Calculated properties

With r2SCAN meta-GGA, we obtain for TiTaFeCoAs2 (space group Pmn21) a computed derivative of the energy gap with respect to ln V of -0.41 eV, a pressure coefficient of the energy gap (dE_g/dp) of 2.1 meV per GPa and a computed hydrostatic deformation potential of the lowest direct gap (dE_g^dir/dlnV) of -1.73 eV.
Calculations on Li2Mg30Zn8O39 (space group Cmmm) with r2SCAN meta-GGA yield a computed derivative of the energy gap with respect to ln V of 2.26 eV and a pressure coefficient of the energy gap (dE_g/dp) of -14.0 meV per GPa.